β-Si3N4(0001) slab capped with 6.0 NH2/nm² and 6.0 NH/nm², etch step (*N)2(*NH)Si(SH) + HF(g) → (*N)2SiF(SH) + *NH2 (HF breaking the Si-N back bond (to *NH)), in-plane cell area of 1.50 nm² | rev-vdW-DF2//r2SCAN+rVV10 (remark: not checked against measurements; other bonds change too) | E(product) − E(separated reactants) at the best site found 1.24 eV
gas-phase ligand exchange between MoOCl4 and SiH2I2 to form MoOCl3I and SiH2ClI | ωB97X-D3(BJ) | molar reaction entropy Δ_rS at T = 298 K and p = 1 bar 19.3 J/(mol K) | ΔZPVE from reactants to products 0.2 kJ/mol
zinc-blende InP [F-43m], vacancy of In, net spin 1 μB at charge 0 and 2 μB at charge -1, in a metastable form at charge 0 | HSE06 (remark: the same atoms are lower as another defect; may be a broken-symmetry spin state; the spin is unsure) | acceptor ionization energy (0/−) 0.37 eV | acceptor level (0/−) below E_c 0.98 eV
P42/mnm phase of SnO2 containing 1.1×10²¹ silicon atoms per cm³ in place of 4.17% of its tin atoms, periodically doped with neutral impurities, r2SCAN cell parameters from before doping, excluding SOC | LAK on r2SCAN geometries (remark: not checked against measurements) | conduction electron group velocity as a fraction of the undoped band's at the filling level for one electron per dopant atom, corrected for folding by the dopant superlattice 0.99 | spectral weight of the unfolded conduction band at the level corresponding to one electron per dopant 99 % | fraction of conduction-band weight on silicon at the level one electron per dopant would fill to 0.9 % | site-projected conduction-band weight (replaced atom, before doping, at the level reached with one electron per dopant) 2.3 %